Simulation summary

r²SCAN+rVV10 gives a surface Pt atom (bonded to H and 9 Pt; level with the adsorbate-free surface's top heavy atom; one of 3 alike) beside the adsorbed product of the step RuCp2 → C10H9Ru* + H* (RuCp2 dissociates at a C-H bond of a ring) on adsorbate-free Pt(111) (surface coverage 0.94 nm⁻²) (remark: the program warned about the relaxation's electronic state; the product may have lower forms) a bond length Pt-H of 1.84 Å, a shortest bond length Pt-Pt of 2.73 Å and a longest bond length Pt-Pt of 2.88 Å.